Computed values

## a-Al2O3 (7.2 OH/nm²), C atom (bonded to 3 H and C) of intact adsorbed butanal, adsorption density 0.90 nm⁻²
PBEsol ΔSCF on r2SCAN+rVV10 geometries results
remark: one small patch, and a learned potential made the glass; the surface is metastable, as it has a lower form
C 1s binding energy (referenced to the vacuum level of the adsorbate-free surface, calibrated to one measured line): 290.60 eV

## gas-phase reaction [WH5]2 → 2 WH5
PBE0-D3(BJ) results
remark: not checked against measurements
heat of dissociation at 298 K: 375.7 kJ/mol
ΔS of reaction at T = 298 K and p = 1 bar: 198 J/(mol K)

## splitting of an adsorbed P2 molecule into 2 P adatoms on Ir(111)
optB88-vdW//rev-vdW-DF2 results
remark: not checked against measurements
reaction energy at infinite separation of the adsorbed species: -1.22 eV

## 2H-MoS2 (P6_3/mmc), pair made of C replacing S and C replacing S, 2H polytype, at the measured lattice, charge -2, atom: C with 1 C at 1.66 Å and 3 Mo at 2.03 Å, part of the defect
HSE06 ΔSCF on r2SCAN geometries results
remark: such values missed their lab check
C 1s core-level binding energy shift relative to substitutional C on the S site in charge state -2: 0.68 eV

## Si0.5Ge0.5(100)-(2×1), with one H on each dimer atom, etch step (*Ge)2(*SiH)GeH + H2O2(g) → (*Ge)(*SiH)GeH(OH) + *Ge(OH) (H2O2 breaking the Ge-Ge back bond), 1.22 nm² cell
rev-vdW-DF2//r2SCAN+rVV10 results
remark: r2SCAN+rVV10 missed its lab check on barriers; a higher saddle may lie on the way; a lower path may exist; a structure isn't fully relaxed; one random arrangement of the alloy; other bonds change too; the etchant has already bound at the start; the saddle covers only part of the step; the saddle may be that of another motion
backward barrier from an intermediate: 4.96 eV

## Si(111) with a single hydrogen atom chemisorbed on each first-layer silicon atom, etch step (*Si)GeBr3 + HF(g) + H2O(g) → *SiH + GeBr3F(g) + H2O(g) (HF breaking the last Ge-Si back bond, with H2O as the proton's relay), A_cell = 1.15 nm²
r2SCAN+rVV10 results
remark: this method missed its lab check on barriers
activation energy from the adsorbed state: 2.65 eV
transition-state energy relative to the separated reactants: 1.79 eV
reverse barrier height measured from the adsorbed product state: 2.05 eV

## bixbyite In2O3, Pd replacing In, indium site of S6 point symmetry, defect with charge +1 e
HSE06 hybrid DFT results
on-site spring constant k_min of palladium in the most compliant direction: 31.6 eV/Å²
on-site force constant of Pd along the intermediate principal axis: 37.6 eV/Å²
maximum principal value of the onsite force-constant tensor Φii of the palladium atom: 37.6 eV/Å²

## a-InGaZnO (In:Ga:Zn = 5:1:6), O atom (bonded to 3 In and 1 Ga; 3.51 Å from the defect) at an O vacancy holding one H (charge +1; as H on metal; the missing O was bonded to 1 In, 1 Ga and 2 Zn; nearest metals Ga at 1.8 Å, Zn at 2.0 Å, In at 2.1 Å, Zn at 2.7 Å and Zn at 3.0 Å)
HSE06 on r2SCAN geometries results
remark: such values missed their lab check; a learned potential made the glass
oxygen-17 quadrupolar coupling C_Q: -2.02 MHz

## Al2Ti (Cmmm), hop of a host Ti atom into an adjacent Ti vacancy, hop distance d = 3.78 Å, (Δx/a, Δy/b, Δz/c) = (0, -0.31, 0), axes chosen so that a < b
LAK + a wind-force scattering model results
remark: the same calculation in r2SCAN missed its lab check; may depend on the cell's size; another atom leaves its site on the way; the calculated sign isn't robust; its sign is often wrong in transition metals
electron-wind coefficient K = Z*_wind ρ for current along the jump (negative for a push along the electron flow): 22 micro-ohm cm

## dissociation of adsorbed CH3N(CH3)CH2CNCH3 into adsorbed CH3NCCH2 and N(CH3)2 on the Si-terminated CoSi2(111) surface
harmonic transition-state theory on optB88-vdW//rev-vdW-DF2 results
remark: the same calculation in rev-vdW-DF2 missed its lab check on barriers
log10 kf(200 °C) in s⁻¹: 6.9
log10 kf(300 °C) in s⁻¹: 8.1
log10 kf(400 °C) in s⁻¹: 9.0
lg(k_rev/s⁻¹) at 300 °C, site-normalised, unit coverages: 4.0

## Ru (P6_3/mmc), random distribution of interstitial hydrogen, N_defects/N_sites = 6.2/100
DFT (PBEsol) results
smallest nearest-neighbour separation between hydrogen atoms: 2.20 Å
minimum H–Ru nearest-neighbor distance: 1.90 Å
smallest nearest-neighbour separation between ruthenium atoms: 2.57 Å

## Fe (Im-3m), under uniaxial tension along [111], all other stress components relaxed
DFT (PBEsol) results
interatomic distance for the most elongated Fe–Fe neighbor pair under 0% tensile strain: 2.415 Å
interatomic distance for the most elongated Fe–Fe neighbor pair under 1% tensile strain: 2.439 Å
interatomic distance for the most elongated Fe–Fe neighbor pair under 2.5% tensile strain: 2.475 Å
interatomic distance for the most elongated Fe–Fe neighbor pair under 5% tensile strain: 2.535 Å
interatomic distance for the most elongated Fe–Fe neighbor pair under 7.5% tensile strain: 2.596 Å
interatomic distance for the most elongated Fe–Fe neighbor pair under 10% tensile strain: 2.656 Å

## W5Si3 (I4/mcm), carbon displaced off-center from the tungsten lattice site, W(16k)
PBEsol + defect scattering theory results
remark: not checked against measurements; spin-orbit coupling would change it
isotropic average of the dilute-limit defect resistivity per at.%: 50.2 μΩ cm per at.%

## the gas-phase dissociative ionization e⁻ + Co(SiH3)(CO)4 → Co(SiH3)(CO)3⁺ + CO + 2 e⁻
PBE0-D3(BJ)//ωB97X-D3(BJ) results
remark: not checked against measurements; the double hybrid and the other functionals disagree
thermochemical threshold Eth(0 K): 8.95 eV

## scission of CH3C* into CH2C* and H* on Si-terminated MnP-type RhSi(011) (cell axes ordered b < a < c)
rev-vdW-DF2 results
remark: not checked against measurements
reaction energy at infinite separation of the adsorbed species: -0.04 eV

## S substituting for Ti at the (113) twin boundary in C54 TiSi2, substituting for Ti 0.6 Å from the boundary plane, one solute atom per 0.72 nm², with a the shortest axis and c the longest
r2SCAN meta-GGA results
remark: not checked against measurements; the solute relaxes over 1 Å off that site
energy change on moving the solute from a substitutional site in bulk TiSi2 to the segregation site: -1.79 eV

## zinc-blende GaAs, pair made of N replacing As and the Ga vacancy, charge -2, spin 1/2, about C1 symmetry, nucleus: Ga with 4 As at 2.46 to 2.50 Å, 2.47 Å from the atom with the most spin
r2SCAN on HSE06 geometries results
remark: the isotropic part lacks core polarization; in a test radical the isotropic part was over 25% off the all-electron value
isotropic hyperfine parameter a(⁶⁹Ga): 27.2 MHz
dipolar hyperfine coupling T(⁶⁹Ga) (A∥ = A_iso + 2T): 9.99 MHz

## gas-phase dissociation InMe3(NHMe2)⁻ (in loosely held pieces) → InMe2(NHMe2) + CH3⁻
ωB97M-V//ωB97X-D3(BJ) results
remark: not checked against measurements; the ion is at best metastable; a dipole-bound anion wouldn't show in this basis
dissociation energy at 0 K: 2.49 eV

## hydroxylated (-111) face of monoclinic-phase HfO2 bearing 2.3 terminal and 2.3 bridging OH groups per square nanometer, Al atom (bonded to O and 2 C, and to 2 O of the surface) of intact adsorbed AlMe2(OiPr), adsorption density 0.76 nm⁻²
r2SCAN on r2SCAN+rVV10 geometries results
atoms-in-molecules (AIM) charge on Al in the ground state: 2.42 e
Bader charge of Al with the core hole (hole charge included): 2.64 e
adsorbate Bader electron gain in the core-hole state (overstates charge transfer): 0.27

## hexagonal La2O3 (P-3m1), interstitial O, charge 0, on the O site with 6 La at 2.73 Å, atom: O with 1 O at 1.46 Å and 4 La at 2.45 to 3.14 Å, part of the defect
r2SCAN ΔSCF results
remark: such values missed their lab check
O 1s core-level shift with respect to the site-averaged pristine bulk value: 2.77 eV
initial-state component of the O 1s XPS chemical shift, referenced to the mean of all oxygen sites in the defect-free crystal: 2.35 eV
core-hole screening component of the O 1s XPS chemical shift with respect to the mean over oxygen sites in the defect-free crystal: 0.42 eV

## BOC(CH3)(CHC(CH3)(O)) adsorbate on Mo(321)
rev-vdW-DF2 results
remark: this method missed its lab check; some starts fell apart, so it may be short-lived
formation energy w.r.t. BH3(g) + H2O(g) + CH4(g) + H2(g): 0.72 eV

## gaseous PHCl⁻, singlet, anion of: chlorohydridophosphorus
ωB97X-D3(BJ) results
harm. freq. (mode 1/3, ascending): 416 cm⁻¹
harm. freq. (mode 2/3, ascending): 840 cm⁻¹
harm. freq. (mode 3/3, ascending): 2349 cm⁻¹

## monoclinic (P21/c) HfO2 with Co on 3.12% of the cation sites and compensating vacancies on 1.56% of the O sites, stress-free, one quasi-random Hf31CoO63 cell
HSE06 on r2SCAN+rVV10 geometries results
remark: not checked against measurements
HOMO energy relative to the polar Pca2_1 phase, anion-aligned: 0.02 eV
lowest unoccupied level relative to that of the polar Pca21 phase, aligned at the anions: 0.18 eV

## NiSi(010) (Pnma, b < a and b < c) with 0.9 F atoms per nm² adsorbed on the clean surface, reaction 1/2 F2(g) → F(surface), 1.13 nm² slab cell
rev-vdW-DF2//r2SCAN+rVV10 results
remark: not checked against measurements; a rebuilt layer, which a real surface needn't reach; the starting surface has a lower form
average ΔE of reaction over the coverage range from zero to the present coverage: -4.40 eV

## InGaZnO4 (P2/m), Fe on Ga's site, Ga and Zn ordered in rows, charge +1, spin 2, about Cs symmetry, nucleus: Zn with 4 O at 1.97 to 2.00 Å, 3.33 Å from the atom with the most spin, mean of 2 alike
HSE06 hybrid DFT results
N↑ − N↓ in the atom's Voronoi cell: 0.007 electrons
net s-electron spin within the atom's projector augmented-wave sphere: 0.002 electrons
integrated p spin density inside the atomic PAW sphere: 0.003 electrons
integrated d spin density inside the atomic PAW sphere: 0.003 electrons

## gaseous Rh(O2CH)3⁺, doublet, cation of: tris(formato)rhodium
ωB97X-D3(BJ) results
E_ZPE: 2.038 eV

## W (Im-3m), unsupported (110) film with a thickness of 2.24 nm, made, 10-layer slab at 300 K, current in the [1-1-1] direction
RPBE on rescaled r2SCAN geometries results
remark: not checked against measurements
ballistic conductance per unit width at E − EF = -0.2 eV: 26.7 G₀/nm
ballistic conductance per unit width at E − EF = -0.1 eV: 27.0 G₀/nm
ballistic conductance per unit width at E − EF = +0.1 eV: 30.8 G₀/nm
ballistic conductance per unit width at E − EF = +0.2 eV: 33.7 G₀/nm

## amorphous In-Zn oxide (In:Zn = 2:1), O atom (bonded to 4 In; 3.44 Å from the defect) at an O vacancy (charge 0; the missing O was bonded to 3 In; nearest metals In at 1.7 Å, In at 1.8 Å, In at 2.8 Å, In at 3.3 Å and In at 3.7 Å)
r2SCAN meta-GGA results
remark: not checked against measurements; a learned potential made the glass; with the core hole its sign may differ
initial-state chemical shift of the O 1s binding energy from its mean in the defect-free film: 0.00 eV
initial-state O 1s core-level binding energy shift relative to the same atom in the defect-free structure: -0.05 eV

## (101) surface of α-cristobalite SiO2 with 4.9 fluorine atoms per square nanometer, etch step (*O)2SiF2 + H2O(g) → (*O)SiF2(OH) + *OH (H2O breaking the Si-O back bond; once the site has reacted with 1 HF), A_cell = 1.63 nm²
HSE06-D3(BJ)//r2SCAN+rVV10 with a ωB97M-V cluster correction results
remark: r2SCAN+rVV10 missed its lab check on barriers; a lower path may exist
activation energy from the adsorbed state: 1.23 eV
transition-state energy relative to the separated reactants: 1.00 eV
Ea,rev: 0.99 eV
overall energy barrier (largest rise from any state to a later one): 1.23 eV

## vacant O site near the interface of the HfO2/SiO2 stack on the (001) face of Si, 0.1 Å into the amorphous HfO2 from interface 2, the first interface of SiO2 with HfO2, at a site bonded to 2 Hf + 1 Si, Fermi level at the VBM of Si, against O2 molecules
r2SCAN meta-GGA results
remark: one site in one model; not converged with the cell's size; not checked against measurements
defect formation energy E_f for q = -1: 6.89 eV

## protonolysis reaction AlCl3 + (CH3)2NNH2 → Al(CH3N(CH3)NH)Cl2 + HCl in the gas phase
collision-limit rate theory on PBE0-D3(BJ)//ωB97X-D3(BJ) results
remark: the same calculation in ωB97M-V missed its lab check on rates; no saddle was found, and the real rate may be far lower; the pair may be trapped as a complex
log10 of an upper limit on the rate constant (cm³ molecule⁻¹ s⁻¹) at 100 °C in the high-pressure limit: -15.0
log10 of an upper limit on the rate constant (cm³ molecule⁻¹ s⁻¹) at 200 °C in the high-pressure limit: -14.0
log10 of an upper limit on the rate constant (cm³ molecule⁻¹ s⁻¹) at 300 °C in the high-pressure limit: -13.3
log10 of an upper limit on the rate constant (cm³ molecule⁻¹ s⁻¹) at 400 °C in the high-pressure limit: -12.8

## reaction Ta((CH3)3CN)(N(CH3)2)3(NH3)* → Ta((CH3)3CN)(N(CH3)2)3* + NH3* on N-terminated ε-TaN(10-11)
harmonic transition-state theory on optB88-vdW//rev-vdW-DF2 results
remark: the same calculation in rev-vdW-DF2 missed its lab check on barriers
log10 kf(200 °C) in s⁻¹: 10.5
log10 kf(300 °C) in s⁻¹: 11.0
log10 kf(400 °C) in s⁻¹: 11.4
lg(k_rev/s⁻¹) at 300 °C, site-normalised, unit coverages: -3.7